the CuAg₄ (110) surface (P4/mmm, no. 123) (8.0-Å-thick slab) was studied in r2SCAN+rVV10, where its surface formation energy equals 1.35 J/m2.
the gadolinium vanadate (001) surface (I4₁/a, no. 88) (5.6-Å-thick slab) was studied in PBEsol+SOC, where its surface formation energy equals 0.70 J/m2.
the strontium arsenide (100) surface (Immm, no. 71) (9.1-Å-thick slab) was studied in r²SCAN, where its surface formation energy equals 0.76 J/m2.
Within LDA, the GaZn₂Rh (112̄0) surface (P6₃/mmc, no. 194) (10.4-Å-thick slab) (remark: doubtful: it includes the strain energy of another functional's geometry) is found to have a surface formation energy of 1.65 J/m2.
Within GAM, the SnCs₂Br₄I₂ (100) surface (I4/mmm, no. 139) (15.9-Å-thick slab) (remark: doubtful: it includes the strain energy of another functional's geometry) is found to have a surface formation energy of 0.10 J/m2.
Within LDA, the lead titanate (010) surface (C2/m, no. 12) (3.8-Å-thick slab) (remark: doubtful: it includes the strain energy of another functional's geometry) is found to have a surface formation energy of 0.55 J/m2.
Within PET-MAD-S 1.6 (machine-learned potential), the AgBaSeF (100) surface (P4/nmm, no. 129) (4.3-Å-thick slab) is found to have a surface formation energy of 0.60 J/m2.
The (10-10) surface of Sc3CoAl3Sn2 (P-62m) (18.0 Å film) was studied in PBEsol, where its surface formation energy equals 1.17 J/m2.
the CuZrGeAs (100) surface (P4/nmm, no. 129) (9.2-Å-thick slab) was studied in PET-OMat-S (machine-learned potential), where its surface formation energy equals 1.38 J/m2.
the Ag₂W₅ (110) surface (C2/m, no. 12) (4.4-Å-thick slab) was studied in HISS (remark: doubtful: it includes the strain energy of another functional's geometry), where its surface formation energy equals 3.08 J/m2.
Within r2SCAN+SOC, the PtRh₂Ir (110) surface (P4/mmm, no. 123) (3.8-Å-thick slab) is found to have a surface formation energy of 2.62 J/m2.
Within r²SCAN, the Mo₂ZrSiC₄ (112̄0) surface (P3m1, no. 156) (5.1-Å-thick slab) is found to have a surface formation energy of 2.06 J/m2.
The (0001) surface of Au2Bi3 (P63/mmc) (13.3 Å film) was studied in r²SCAN, where its surface formation energy equals 0.47 J/m2.
The (10-10) surface of AgCrTe2 (R-3m) (4.5 Å film) was studied in MS1 (remark: doubtful: it includes the strain energy of another functional's geometry), where its surface formation energy equals 0.49 J/m2.
the SnCd₂Pb₂Se₅ (010) surface (R3̄m, no. 166) (8.4-Å-thick slab) was studied in r²SCAN, where its surface formation energy equals 0.27 J/m2.
The (110) surface of Fr2Pd3Te4 (Fmmm) (8.9 Å film) was studied in r²SCAN, where its surface formation energy equals 0.56 J/m2.
Within PBEsol, the Zn₆PdSc₂ (110) surface (C2/m, no. 12) (9.5-Å-thick slab) is found to have a surface formation energy of 1.27 J/m2.
Within r²SCAN, the AlCuNiIr (110) surface (F4̄3m, no. 216) (8.2-Å-thick slab) is found to have a surface formation energy of 2.11 J/m2.
the Zn₂BeS₃ (010) surface (Imm2, no. 44) (5.5-Å-thick slab) was studied in PET-OMAD-S+D3(BJ) (machine-learned potential), where its surface formation energy equals 0.90 J/m2.
the TaTiO₄ (010) surface (P2₁/c, no. 14) (9.4-Å-thick slab) was studied in r²SCAN, where its surface formation energy equals 1.21 J/m2.
Within HSE06, the (11-20) surface of CdSnO3 (R3c) (8.3 Å film) is found to have a surface formation energy of 1.20 J/m2.
the PtPdGe (101̄0) surface (P6₃mc, no. 186) (10.6-Å-thick slab) was studied in HSE06 (remark: doubtful: it includes the strain energy of another functional's geometry), where its surface formation energy equals 1.77 J/m2.
Within PBEsol, the (100) surface of NiAgZn4 (C2/m) (17.2 Å film) is found to have a surface formation energy of 1.00 J/m2.
the ordered Cd₀.₄Zn₀.₆S₀.₄Se₀.₆ (112̄0) surface (R3m, no. 160) (8.0-Å-thick slab) was studied in r²SCAN, where its surface formation energy equals 0.37 J/m2.
Within HISS, the (11-20) surface of Ba2MgAu (R3m) (4.7 Å film) (remark: doubtful: it includes the strain energy of another functional's geometry) is found to have a surface formation energy of 0.36 J/m2.
the Ni₆SiS₂ (100) surface (I4mm, no. 107) (5.2-Å-thick slab) was studied in HISS (remark: doubtful: it includes the strain energy of another functional's geometry), where its surface formation energy equals 1.32 J/m2.
the Al₃Cu₂Ni (101) surface (P4/mmm, no. 123) (11.2-Å-thick slab) was studied in HSE06 (remark: doubtful: it includes the strain energy of another functional's geometry), where its surface formation energy equals 1.59 J/m2.
Within PBEsol, the (001) surface of PtNi2 (I41/amd) (11.0 Å film) is found to have a surface formation energy of 2.26 J/m2.
The (100) surface of BaZrN2 (P4/nmm) (6.2 Å film) was studied in PBEsol, where its surface formation energy equals 1.15 J/m2.
Within HSE06, the Ni₃PdFe (100) surface (P1̄, no. 2) (8.2-Å-thick slab) (remark: doubtful: it includes the strain energy of another functional's geometry) is found to have a surface formation energy of 1.71 J/m2.
the TlAg₂NaSe₂ (112̄0) surface (P3̄m1, no. 164) (11.1-Å-thick slab) was studied in PBEsol, where its surface formation energy equals 0.37 J/m2.
the NiMgO₃ (001) surface (Pnma, no. 62) (7.3-Å-thick slab) was studied in LDA (remark: doubtful: it includes the strain energy of another functional's geometry), where its surface formation energy equals 1.77 J/m2.